Ag2SiSeTe2 in Cmc21 by PBEsol -> shear modulus (VRH average) 14.83 GPa, E_VRH 40.56 GPa, isotropic Poisson ratio (VRH) 0.368, longitudinal sound velocity vl (polycrystalline) 3.487 km/s, S-wave velocity of the polycrystalline material 1.594 km/s
HfCuZn2 in F-43m by HSE12 (remark: without LO-TO splitting) -> highest-frequency Γ mode without LO–TO splitting 199 cm^-1
FeMnPt3Ni4 in Imm2 by PBEsol -> FePt4Ni4–FeMn4Ni4 mixing energy (I4/mmm endmembers as reference) -34.20 meV per atom, isotropic Poisson ratio (VRH) 0.305, longitudinal sound velocity vl (polycrystalline) 5.013 km/s, S-wave velocity of the polycrystalline material 2.654 km/s, Debye temperature ΘD from the average sound velocity 381.9 K
ordered Hf0.5Ti0.5IrZnGa in P-4m2 by PBEsol -> shear modulus (VRH average) 40.19 GPa, E_VRH 112.1 GPa, second-order elastic constant C11 250.8 GPa, second-order elastic constant C12 115.5 GPa, second-order elastic constant C13 168.2 GPa, second-order elastic constant C33 195.1 GPa
GaAl2BN4 in I-4, -2% biaxial strain in the (001) plane by PET-MAD-S 1.6 (machine-learned potential) -> strain energy 8.856 meV per atom, mean in-plane normal stress in the tension-positive convention -7.834 GPa
Hf2Ru6B in Fm-3m by SevenNet-0 (machine-learned potential) -> cell volume per atom 14.7 Å³/atom
TaNb2Rh3 in P4/mmm by SG4 (remark: without LO-TO splitting) -> highest-frequency Γ mode without LO–TO splitting 223 cm^-1
ordered CaCuSi0.5Ge0.5 in P-6m2 by mBEEF (remark: doubtful: it relaxed to a cell whose proportions differ from the given one's by over 8%) -> mean density of states in a window of roughly ±0.2 eV centred on EF 0.665 states/eV per atom
Rb2PdOSe in Imm2, +1.8% shear strain between [010] and [001] by HSE06 -> frequency of the lowest Γ-point optical mode (negative values denote imaginary frequencies) 46.34 cm^-1
SnClBr3 in Cc, on the lattice of PtClBr3 by r2SCAN+D3(BJ) (remark: without LO-TO splitting) -> highest-frequency Γ mode without LO–TO splitting 353 cm^-1
spinel CuGa2O4 by PBEsol+DMFT -> largest paramagnetic-state d-shell local moment at long times 0.948 μB, largest unscreened (instantaneous) d-shell local moment 0.977 μB
Ti2FeH2 in I4/mmm by HSE06 -> frequency of the lowest Γ-point optical mode (negative values denote imaginary frequencies) 194.9 cm^-1